Within HSE06 hybrid DFT, defect complex of Fe_In and H near the interface of amorphous HfO₂ on amorphous In₂O₃ (3.0 Å into the amorphous In2O3 from interface 1) (remark: one site in one model; this method missed its lab check) is found to have an isotropic Fe-57 hyperfine coupling of the atom with the most spin (charge state +2) of -10.7 MHz.